Computed values

[PET-OMAD-S (machine-learned potential)] CdCN₂ [I-42d]: Voigt–Reuss–Hill shear modulus = 11.03 GPa, aggregate Young's modulus Y (VRH) = 30.84 GPa, C11 = 49.32 GPa, C12 = 37.43 GPa, C13 = 63.57 GPa, C33 = 149.9 GPa
[PET-OMat-S (machine-learned potential)] Au₃Cd₄ [I4/mmm]: Voigt–Reuss–Hill shear modulus = 10.39 GPa, aggregate Young's modulus Y (VRH) = 29.71 GPa, C11 = 67.58 GPa, C12 = 63.67 GPa, C13 = 69.52 GPa, C33 = 134.0 GPa